Computed values

WC predicts that trigonal Co5Cu [P-3m1] (-0.8% biaxial strain in the (0001) plane) has a density of states within about 0.2 eV of the Fermi level of 1.053 states/eV per atom, a spin polarisation near the Fermi level of -68.57 % and a largest spin moment on one atom of 1.688 μB. GGA-PBE gives RePdAs [P31m] (remark: doubtful) a density of states within about 0.2 eV of the Fermi level of 0.867 states/eV per atom. GGA-PBE predicts that tetragonal ordered Hf0.25Ti0.75 [P4/mmm] (+4.5% shear strain between [110] and [001]) has a density of states within about 0.2 eV of the Fermi level of 1.776 states/eV per atom, an energy relative to the unstrained cell of 6.944 meV/atom and a shear stress of 2.592 GPa. GGA-PBEsol gives tetragonal PdAs2 [I4/mmm] a density of states within about 0.2 eV of the Fermi level of 0.411 states/eV per atom and a mean Fermi velocity of 7.919 10⁵ m/s.